Computed values

reaction MoO2(acac)2* + H* → MoO2(acac)* + Hacac* on Mo(110) precovered with 9.1 H per nm², 1.75 nm² cell, Hacac: acetylacetone (enol), acac: acetylacetonate; harmonic transition-state theory on r²SCAN+rVV10//rev-vdW-DF2 (remark: the same calculation in rev-vdW-DF2 missed its lab check on clean surfaces' barriers; the barrier may be too high, as the path starts above the reactants' lowest state; the barrier may be too low, as DFT didn't follow the whole path; a lower path may have been missed; DFT didn't follow the whole path; may be too fast, as any rise to the separated fragments isn't counted); log10 of the forward rate constant in s⁻¹ (200 °C, per site at unit coverages): -12.4; log10 of the forward rate constant in s⁻¹ (300 °C, per site at unit coverages): -8.1; log10 of the forward rate constant in s⁻¹ (400 °C, per site at unit coverages): -5.1
reaction Ru(cymene)(chd)* + O* → Ru(cyclo[CH2CHCHCHCHCH])(cymene)* + OH* on Ru(10-15), chd: 1,3-cyclohexadiene, cymene: p-cymene; harmonic transition-state theory on RPBE//rev-vdW-DF2 (remark: the barrier may be far too high, as the path may not begin at the reactant's lowest pose); log10 of the forward rate constant in s⁻¹ (200 °C, per site at unit coverages): -1.8; log10 of the forward rate constant in s⁻¹ (300 °C, per site at unit coverages): 0.8; log10 of the forward rate constant in s⁻¹ (400 °C, per site at unit coverages): 2.6; log10 of the backward rate constant in s⁻¹ (300 °C, per site at unit coverages): -1.4